{"formula": "purple gold", "sg": "Fm-3m, No. 225", "case": "fluorine hopping between interstitial positions, p(F2) = 1 bar, dilute-solution approximation, compound formation neglected", "xc": "RPBE + harmonic transition-state theory on rescaled r2SCAN geometries and vibrations", "remark": "not checked against measurements; the barrier differs much at the rougher settings that chose the path; in at least one functional the barrier is too small to resolve; beyond the dilute limit, so only a formal value", "log10 of the permeability in atoms/(m s) (100 °C)": 38.4, "log10 of the permeability in atoms/(m s) (400 °C)": 29.6, "log10 of the permeability in atoms/(m s) (800 °C)": 25.6}
{"formula": "OH dissociation step (OH* → H* + O*) on IrSi(011) with Si termination in the b < a < c setting", "xc": "rev-vdW-DF2", "O-H distance in the transition state (breaking bond) [Å]": 1.57, "magnitude of the transition state's imaginary frequency (rigid slab) [cm-1]": 807, "net Bader charge on the adsorbate in the transition state [e]": -1.14, "zero-point correction to the forward barrier [eV]": -0.16}
{"formula": "complex formation equilibrium [Fe(H2O)6]³⁺ + C3H5NO2S²⁻ ⇄ [Fe(C3H5NO2S)(H2O)3]⁺ + 3 H2O in aqueous medium", "case": "ligand, in any protonation state: L-cysteinate", "xc": "PBE0-D3(BJ)/SMD//B3LYP-D4 with 12 explicit outer waters", "remark": "the same calculation in ωB97M-V/SMD missed its lab check; the method's mean absolute error on like measurements is 2.2 log units; a ligand is largely a radical, so the oxidation state is only formal", "log10 of the binding constant at 25 °C": 19.7}
{"formula": "Si2H6* dissociation to SiH3SiH2* + H* on Si/Rh(111) with 9.9 Si atoms/nm²", "case": "surface cell area 1.01 nm²", "xc": "harmonic transition-state theory on optB88-vdW//rev-vdW-DF2", "remark": "the same calculation in rev-vdW-DF2 missed its lab check on clean surfaces' barriers", "log10 of the forward rate constant in s⁻¹ (200 °C)": 9.0, "log10 of the forward rate constant in s⁻¹ (300 °C)": 9.4, "log10 of the forward rate constant in s⁻¹ (400 °C)": 9.8, "log10 of the backward rate constant in s⁻¹ (300 °C, per site at unit coverages)": 1.6, "log10 of the reaction probability per collision from the gas (300 °C)": -1.8}
{"formula": "β-gallia", "sg": "C2/m, No. 12", "case": "lithium substituting for gallium, Ga site surrounded by 4 O atoms averaging 1.84 Å away, m_tot(q = -1) = 1 μB, m_tot(q = -2) = 0 μB, q = -2 not in its ground-state configuration", "xc": "r2SCAN meta-GGA", "remark": "such barriers missed their lab check, and real ones can be far lower", "classical capture barrier from the configuration-coordinate curves (electron capture at charge -1) [eV]": 0.41, "Marcus capture barrier (electron capture at charge -1) [eV]": 0.72}
{"formula": "Th segregated to the Ir(111)/Ru(0001) coherent interface", "case": "substitutional Ir site, distance to interface 3.3 Å, area per solute atom 0.77 nm², surface unit cell ratio 1:1, rotation angle 0°, Ru strain 0.5% and 0.5%", "xc": "r2SCAN meta-GGA", "remark": "not checked against measurements; an idealized interface, with no sites tried inside the Ru", "segregation energy from a substitutional site in bulk Ir (negative if bound) [eV]": 0.00}
{"formula": "the aqueous conversion of [Y(C2H3O2)(H2O)6]²⁺ (dodecahedral, singlet, ligand bound by 2 carboxyl O) to [Y(C2H3O2)(H2O)7]²⁺ (square antiprismatic, singlet, ligand bound by 1 carboxyl O)", "case": "balanced by liquid water; ligand, in any protonation state: acetate", "xc": "ωB97M-V/SMD//B3LYP-D4 with no outer waters", "remark": "not checked against measurements", "standard Gibbs energy change at 25 °C [kJ/mol]": 5.1}
{"formula": "a shorted capacitor of tetragonal (P4mm) KNbO3 (001) between Ni-ended NiAl(001) electrodes", "case": "17 cation planes thick, ending in NbO2, CsCl-type NiAl strained to fit the film, abrupt single-domain model", "xc": "LDA on r2SCAN+rVV10 geometries", "remark": "the same calculation in HSE06 missed its lab check; sensitive to the k-mesh; carriers spilled into the film in r2SCAN+rVV10, so barriers and fields reflect a pinned band edge, not the interface", "electron barrier (interface that the polarization points away from) [eV]": -0.11, "electron barrier (interface that the polarization points toward) [eV]": -0.45, "hole barrier (interface that the polarization points away from) [eV]": 1.63, "hole barrier (interface that the polarization points toward) [eV]": 1.97}
{"formula": "isolated Al atom dissolved in low-density a-SiO2", "case": "charge state 0, averaged over the lowest-energy site in each cell", "xc": "r2SCAN meta-GGA", "remark": "the glass is a bond-switching model", "Bader charge of Al [e]": 2.59, "net spin moment [μB]": 1}
{"formula": "gas-phase dissociative electron attachment e⁻ + iPr-fmd → CH3CHNCHNCH(CH3)2⁻ + CH3", "case": "parent molecule: the neutral radical of the N,N'-diisopropylformamidinato ligand", "xc": "ωB97M-V//ωB97X-D3(BJ)", "remark": "not checked against measurements", "thermochemical threshold energy at 0 K [eV]": 1.15}
{"formula": "Zr2Sb", "sg": "I4/mmm, No. 139", "case": "r2SCAN-relaxed structure", "xc": "r2SCAN+SOC + Boltzmann transport with a constant relaxation time", "remark": "the same calculation in r2SCAN missed its lab check on Hall coefficients for a constant mean free path; so anisotropic that a polycrystal's value can lie far from the mean", "ordinary weak-field Hall coefficient at 295 K (negative if electron-like) (field along a) [×10⁻¹⁰ m³/C]": 8.62, "ordinary weak-field Hall coefficient at 295 K (negative if electron-like) (field along c) [×10⁻¹⁰ m³/C]": 0.440, "ordinary weak-field Hall coefficient at 295 K (negative if electron-like) (averaged over directions) [×10⁻¹⁰ m³/C]": 5.90}
{"formula": "amorphous SiO2 surface bearing 4.1 OH groups per nm²", "case": "reaction Mo(cht)(CO)3 → Mo(cht)(CO)2* + CO (Mo(cht)(CO)3 = tricarbonyl(cycloheptatriene)molybdenum) at a full inhibitor layer of bis(dimethylamino)dimethylsilane (bound by SiMe2(NMe2)2 + H* → SiC4H12N* + C2H7N; 2.1 per nm²), at a gas pressure of 10 Pa, in a 1.45 nm² simulation cell", "xc": "transition-state theory on r2SCAN+rVV10", "remark": "not checked against measurements; an unconfirmed saddle; one patch of a glass that a learned potential made; other bonds change too; the slab has a lower form; with estimated vibrations", "log10 of the prefactor of the reaction from the adsorbed state in s⁻¹ (250 °C)": 12.8, "log10 of the rate constant of the reaction from the adsorbed state in s⁻¹ (250 °C)": -9.1}
{"formula": "cobalt aluminide", "sg": "Pm-3m, No. 221", "case": "chlorine interstitial defect, in 1 bar HCl + 1 bar H2, provided no compound precipitates", "xc": "r2SCAN meta-GGA", "remark": "not checked against measurements; run without spin, though r2SCAN would give the crystal moments; the small cell strains the interstitial, raising its energy", "log10 of the solubility in Cl atoms per host atom (100 °C)": -122.3, "log10 of the solubility in Cl atoms per host atom (400 °C)": -69.9, "log10 of the solubility in Cl atoms per host atom (800 °C)": -45.6}
{"formula": "β-Si3N4(0001) with 6.0 × 10¹⁴ NH2/cm² and 6.0 × 10¹⁴ NH/cm²", "case": "etch step (*N)2(*NH)SiF + H2S(g) → (*N)2SiF(SH)···*NH2 (H2S adding across the Si-N back bond (to *NH)), 1.50 nm² surface cell", "xc": "transition-state theory on RPBE//r2SCAN+rVV10", "remark": "r2SCAN+rVV10 missed its lab check on barriers", "log10 of the rate of crossing the barrier in s⁻¹ (from the gas at 1 Torr, per free site, 25 °C)": -28.5, "log10 of the rate of crossing the barrier in s⁻¹ (from the gas at 1 Torr, per free site, 250 °C)": -15.6, "log10 of the rate of crossing the barrier in s⁻¹ (from the gas at 1 Torr, per free site, 600 °C)": -8.7}
{"formula": "reaction C3F6⁺(g) → C2F3⁺(g) + CF3(g)", "case": "parent molecule: hexafluoropropene", "xc": "ωB97M-V//ωB97X-D3(BJ)", "remark": "not checked against measurements; a ground state's spin is unsure", "dissociation energy at 0 K [eV]": 4.36}
{"formula": "BiSbTe3", "sg": "P2/m, No. 10", "case": "lanthanum substituting for bismuth, ordered compound, μ_i set to the pure elements", "xc": "r2SCAN+rVV10 with HSE06 band edges", "remark": "an unsure finite-size correction; not checked against measurements", "formation energy with Fermi level in mid gap [eV]": -3.40, "most stable charge with Fermi level in mid gap [e]": 0.00}